DFT results

Compound	Symmetry	System	Functional	Remark	Result
Hg1 Se2 Zn1	P3m1, #156	(11-20)-oriented surface, 8.3 Å slab	HSE06	-	ionisation energy 6.2 eV
Ba3 S4 Sr1	Pm-3m, #221	-	PBE	-	density 4.029 g/cm^3; average distance from each atom to its closest neighbor 3.186 Å; a-axis length 6.372 Å; average distance from Sr to its 6 nearest neighbors 3.186 Å; average distance from Ba to its 6 nearest neighbors 3.186 Å
Hf2 Mg1 O5	Cmcm, #63	-	PBE	-	calculated direct band gap 5.108 eV
Ag1 O1	-	(101)-oriented film, thickness ~8 Å, Se replacing the outermost O atoms	LDA	-	calculated E_gap 0.0 eV
Hf1 S4 Sn1	Imma, #74	-	PBEsol	doubtful: the result may have an error that comes from the set-up or the analysis	electron effective mass m* 0.27 m0
Ge1 O8 Si3	P1, #1	neutral oxygen monovacancy (VO) (site 2 of 8), 24-atom simulation cell, with respect to the elemental phases	r2SCAN+rVV10	-	formation enthalpy 4.4 eV
Ge2 Si2 Sn1	Cm, #8	-	MACE-MPA-0 (machine-learned potential)	-	θD from elastic constants 309.0 K
TiCoCuAl	Pmm2	-	EAM (force field)	doubtful: it relaxed to a cell whose proportions differ from the given one's by over 8%	softest optical mode frequency at q = 0 (negative if unstable) 101.0 1/cm